DFT results

We ran r2SCAN+rVV10 on Bi4InTe7 (P-3m1) and found that its elongation of the equilibrium crystal shape is 1, its equilibrium morphology flatness is 2.54, its area fraction of the dominant facet family in the Wulff shape is 51 %, its weighted surface energy γ̄ (Wulff shape) is 0.29 J m⁻², its 5 nm particle formation energy is -0.184 eV per atom and its Wadell sphericity of the Wulff polyhedron is 0.80.
We ran r2SCAN+rVV10 on orthorhombic Al2Zn12LiCs (Amm2) and found that its elongation of the equilibrium crystal shape is 1.03, its equilibrium morphology flatness is 1.96 and its area fraction of the dominant facet family in the Wulff shape is 47 %.
We ran r²SCAN on W2N (P63/mmc) and found that its elongation of the equilibrium crystal shape is 1, its equilibrium morphology flatness is 1.15, its area fraction of the dominant facet family in the Wulff shape is 25 %, its weighted surface energy γ̄ (Wulff shape) is 2.97 J m⁻², its 5 nm particle formation energy is 0.038 eV per atom and its Wadell sphericity of the Wulff polyhedron is 0.94.
When monoclinic Nb4RbO10 (P21/c) is calculated with r²SCAN, the elongation of the equilibrium crystal shape is 1.08, the equilibrium morphology flatness is 3.85, the area fraction of the dominant facet family in the Wulff shape is 63 %, the weighted surface energy γ̄ (Wulff shape) is 0.35 J m⁻², the 5 nm particle formation energy is -2.744 eV per atom and the Wadell sphericity of the Wulff polyhedron is 0.67.
We ran r²SCAN on hexagonal Hf3Sc2KB8O2 (P-6m2) and found that its elongation of the equilibrium crystal shape is 1.
When monoclinic K2Si2O5 (P21/c) is calculated with r²SCAN, the elongation of the equilibrium crystal shape is 1.15, the equilibrium morphology flatness is 3.08, the area fraction of the dominant facet family in the Wulff shape is 60 %, the weighted surface energy γ̄ (Wulff shape) is 0.55 J m⁻², the 5 nm particle formation energy is -2.628 eV per atom and the Wadell sphericity of the Wulff polyhedron is 0.72.
We ran r2SCAN+rVV10 on tetragonal SnMg2SiAs4 (I-4) and found that its elongation of the equilibrium crystal shape is 1, its equilibrium morphology flatness is 1.06, its area fraction of the dominant facet family in the Wulff shape is 35 %, its weighted surface energy γ̄ (Wulff shape) is 0.84 J m⁻², its 5 nm particle formation energy is -0.234 eV per atom and its Wadell sphericity of the Wulff polyhedron is 0.94.
We ran r2SCAN+rVV10 on orthorhombic Sc4TeSe2 (Cmcm) and found that its elongation of the equilibrium crystal shape is 1.08, its equilibrium morphology flatness is 1.08, its area fraction of the dominant facet family in the Wulff shape is 48 %, its weighted surface energy γ̄ (Wulff shape) is 0.88 J m⁻², its 5 nm particle formation energy is -1.239 eV per atom and its Wadell sphericity of the Wulff polyhedron is 0.91.
We ran r2SCAN+rVV10 on monoclinic Th5La2NaCsSb8 (P2/m) and found that its elongation of the equilibrium crystal shape is 1.01, its equilibrium morphology flatness is 7.08, its area fraction of the dominant facet family in the Wulff shape is 75 %, its weighted surface energy γ̄ (Wulff shape) is 0.25 J m⁻² and its 5 nm particle formation energy is -0.962 eV per atom.
When tetragonal PbW6Ta13 (P4/mmm) is calculated with r2SCAN+rVV10, the elongation of the equilibrium crystal shape is 1, the equilibrium morphology flatness is 1.35, the area fraction of the dominant facet family in the Wulff shape is 25 %, the weighted surface energy γ̄ (Wulff shape) is 2.82 J m⁻², the 5 nm particle formation energy is 0.388 eV per atom and the Wadell sphericity of the Wulff polyhedron is 0.93.
When Ti4Al2Bi (I4/mmm) is calculated with r²SCAN, the elongation of the equilibrium crystal shape is 1, the area fraction of the dominant facet family in the Wulff shape is 50 % and the weighted surface energy γ̄ (Wulff shape) is 1.04 J m⁻².
When orthorhombic Sc6Ge7Br (Cmcm) is calculated with r2SCAN+rVV10, the elongation of the equilibrium crystal shape is 1.03, the equilibrium morphology flatness is 5.49, the area fraction of the dominant facet family in the Wulff shape is 74 %, the weighted surface energy γ̄ (Wulff shape) is 0.47 J m⁻² and the 5 nm particle formation energy is -0.775 eV per atom.